Computed values

crystal  theory  result
Si hopping along O-Ge(for Si⁴⁺)-O at a Si(001)/SiO2 interface, model A (around 1: Si-O-Si 118° and 132°)  PET-MAD (a learned potential)  formation energy with respect to the atom in crystalline silicon 4.58 eV; final-state energy relative to the initial state of the hop -2.14 eV
Sb for Si in plane 1 (site 2, with 2 Ti and 2 Si as neighbours) at a contact of amorphous Ti0.50Si0.50 on Si, sample 10  r²SCAN  excess volume introduced by the dopant 4.29 Å3; residual energy E$_{res}$ after removing the dopant 0.0011 eV; absolute residual volume change after dopant removal 0.074 Å3
Mo Σ7(123) GB with interstitial S at site 1 and substitutional S at the compressed site  r2SCAN (our DFT code, relaxing)  average segregation energy per defect -2.31 eV; volume expansion per unit boundary area 1.33 Å; GB resistance-area product (RA) 1.319 fΩ m²
selenium impurity replacing germanium at site 1, surrounded by 5 Ti and 1 Ge, inside the amorphous Ti$_{0.50}$(Si,Ge)0.50 film contacting Si$_{0.5}$Ge$_{0.5}$ (wide sample 3)  r2SCAN (VASP, unrelaxed)  segregation energy with respect to a bulk site -2.95 eV; shift in the Schottky barrier for electrons -0.026 eV
B-doped a-Ti$_{0.50}$Ge$_{0.50}$/Ge contact (sample 1, dopant on Ge site 6 in the film, coordination 7 Ti + 1 Ge)  PET-MAD (a learned potential, unrelaxed)  segregation energy with respect to a bulk site -0.415 eV
a (21-30) grain boundary in Ru  LDA (SIESTA, unrelaxed, basis: double-ζ polarised)  GB resistance-area product (RA) 0.5758 fΩ m²
chemisorbed O on 1 ML Ru/Pt(111) after dosing 30 L of O$_2$ at 400 K  kinetic Monte Carlo on BEEF-vdW (Quantum ESPRESSO, hop ceiling: 10)  surface coverage of O atoms 0.71 ML
Si$_{0.5}$Ge$_{0.5}$ contacted by an amorphous Ti$_{0.50}$(Si,Ge)0.50 film containing gallium on germanium site 11 (adjacent to 5 Ti, 2 Ge and 1 Si, sample 11)  a tunnelling model on r2SCAN (VASP, relaxed)  log10(contact resistivity in ohm-cm²) -9.14
oxygen on a monolayer of Os on Au on Pt(111) at +5% strain  PET-MAD (a learned potential)  adsorption energy of oxygen at a coverage of 1/4 ML -5.30 eV; incremental adsorption energy of O from 1/4 to 1/2 ML coverage -4.00 eV; differential adsorption energy of oxygen on going from 1/2 to 1 monolayer -2.98 eV; frequency of the oxygen vibration normal to the surface at 1/4 ML coverage 364 1/cm
O adlayer on a monolayer Al film atop Ag on Mo(110) under an imposed strain of -0.5%  r2SCAN (our DFT code, free layers: 2, k points: 12, layers: 4)  adsorption energy of oxygen at a coverage of 1/4 ML -4.61 eV; incremental adsorption energy of O from 1/4 to 1/2 ML coverage -4.76 eV
phosphorus diffusion along the Si²⁺-O-Si³⁺ bridge (site 24, bond angle 152°) in model B of the SiO$_2$/Si(001) interface at a strain of -6.0%  PET-MAD (a learned potential)  formation energy with respect to the atom in crystalline silicon 4.10 eV; migration energy 1.43 eV
Σ17(530) W grain boundary co-doped with S (interstitial, site 1) and Cl (substitutional, tight site)  r²SCAN  average segregation energy per defect -3.14 eV; boundary energy γ -0.66 J/m2; volume expansion per unit boundary area 1.41 Å
O hopping along O-Si⁴⁺-O at a thick Si(001)/SiO2 interface, model D (around 16: Si-O-Si 131° and 139°)  PET-MAD (a learned potential)  final-state energy relative to the initial state of the hop 0.0895 eV; migration energy 0.621 eV
substitutional P on Si site 5 (1 Ti and 4 Si neighbours) in plane 1 of the a-Ti$_{0.50}$Si$_{0.50}$/Si contact (wide sample 6)  r2SCAN (VASP, relaxed)  segregation energy with respect to a bulk site -0.443 eV; shift in the Schottky barrier for electrons -0.0514 eV; excess volume introduced by the dopant -4.04 Å3
Mo Σ3(111) GB with interstitial C at site 1  r²SCAN  average segregation energy per defect -2.16 eV; volume expansion per unit boundary area 0.450 Å; GB resistance-area product (RA) 1.034 fΩ m²
wide sample 5 of the contact of amorphous Ti$_{0.50}$Si$_{0.50}$ on silicon with Si replaced by C at plane 4, site 1 (4 Si neighbours)  r2SCAN (VASP, relaxed, force limit: 0.01)  segregation energy with respect to a bulk site -0.265 eV; shift in the Schottky barrier for electrons 0.00207 eV; excess volume introduced by the dopant -15.8 Å3
oxygen on V(110) at -4.9% strain  PET-MAD (a learned potential)  adsorption energy of oxygen at a coverage of 1/4 ML -6.43 eV; incremental adsorption energy of O from 1/4 to 1/2 ML coverage -5.29 eV; differential adsorption energy of oxygen on going from 1/2 to 1 monolayer -4.05 eV; frequency of the oxygen vibration normal to the surface at 1/4 ML coverage 553 1/cm
a Σ5(210) grain boundary in Cu with S for its tight atom  PET-MAD (a learned potential)  average segregation energy per defect -1.02 eV; boundary energy γ -0.174 J/m2; volume expansion per unit boundary area 1.28 Å
silicon contacted by amorphous Zr$_{0.50}$Si$_{0.50}$ (sample 1) with B in place of Si at site 3 of plane 3 (4 neighboring Si atoms)  a tunnelling model on r2SCAN (VASP, relaxed, force limit: 0.01)  log10(contact resistivity in ohm-cm²) -9.32
S for Si in plane 4 (site 8, with 4 Si as neighbours) at a contact of amorphous Ti0.50Si0.50 on Si, wide sample 7  HSE06+SOC  segregation energy with respect to a bulk site -0.855 eV; shift in the Schottky barrier for electrons -0.528 eV
the reaction of HF with F2(H3SiO)Si-OSiH3  B3LYP-D4 (Psi4)  activation energy 0.866 eV; ΔE$_{rxn}$ -0.045 eV
a Σ5(210) grain boundary in Cu with C in hole 1 and C for its roomy atom  PET-MAD (a learned potential)  average segregation energy per defect -1.05 eV; volume expansion per unit boundary area 1.20 Å
silicon contacted by amorphous Co$_{0.50}$Si$_{0.50}$ (sample 2) with Se in place of Si at site 1 of plane 4 (4 neighboring Si atoms)  r2SCAN (VASP, relaxed)  segregation energy with respect to a bulk site -0.841 eV; shift in the Schottky barrier for electrons -1.25 eV; excess volume introduced by the dopant 3.14 Å3
insertion reaction InCl + ClH$_2$Si–Cl → ClH$_2$Si–InCl–Cl  OrbMol (a learned potential, on PBE0 structures)  insertion barrier ΔE‡ 119.23 kJ mol⁻¹; ΔE$_r$ 28.79 kJ mol⁻¹
-4.8%-strained nickel (111) surface with adsorbed O atoms  PET-MAD (a learned potential)  adsorption energy of oxygen at a coverage of 1/4 ML -3.32 eV; incremental adsorption energy of O from 1/4 to 1/2 ML coverage -2.02 eV; differential adsorption energy of oxygen on going from 1/2 to 1 monolayer 0.0926 eV; frequency of the oxygen vibration normal to the surface at 1/4 ML coverage 588 1/cm
a (11-23) grain boundary in Ru with S in hole 1 and C in hole 2  r2SCAN (VASP, on a learned potential's structure, coarse mesh)  average segregation energy per defect -1.55 eV; boundary energy γ 0.109 J/m2
oxygen on a monolayer of Ir on Os on Ru(0001) at +6% strain  PET-MAD (a learned potential)  adsorption energy of oxygen at a coverage of 1/4 ML -2.86 eV; incremental adsorption energy of O from 1/4 to 1/2 ML coverage -2.16 eV; differential adsorption energy of oxygen on going from 1/2 to 1 monolayer -1.36 eV; frequency of the oxygen vibration normal to the surface at 1/4 ML coverage 424 1/cm
silicon contacted by amorphous Ti$_{0.50}$Si$_{0.50}$ (sample 15) with In in place of Si at site 1 of plane 2 (4 neighboring Si atoms)  r2SCAN (VASP, relaxed, spin orbit: False)  segregation energy with respect to a bulk site -0.588 eV; shift in the Schottky barrier for electrons 0.0995 eV; excess volume introduced by the dopant 5.92 Å3
-2%-strained aluminum (111) surface with adsorbed O atoms  r2SCAN (our DFT code, free layers: 2, k points: 12, layers: 7)  adsorption energy of oxygen at a coverage of 1/4 ML -4.50 eV; incremental adsorption energy of O from 1/4 to 1/2 ML coverage -4.84 eV; change in work function at a coverage of 1/4 monolayer 0.011 eV; frequency of the oxygen vibration normal to the surface at 1/4 ML coverage 417 1/cm
F diffusion jump along Si³⁺-O-Si³⁺ bridge 13 in SiO$_2$/Si(110) interface model D (∠Si-O-Si = 137°)  PET-MAD (a learned potential)  formation energy with respect to the atom in crystalline silicon -1.41 eV; final-state energy relative to the initial state of the hop 0.116 eV
Σ5(100) twist GB of Cu with its roomy and tight lattice sites both vacant  r²SCAN  average segregation energy per defect -0.512 eV; boundary energy γ 1.49 J/m2; volume expansion per unit boundary area 0.635 Å; GB resistance-area product (RA) 0.2234 fΩ m²
oxygen adlayer formed by exposing W(110) to 100 langmuirs of O$_2$ at 350 K  kinetic Monte Carlo on r2SCAN (VASP)  surface coverage of O atoms 0.73 ML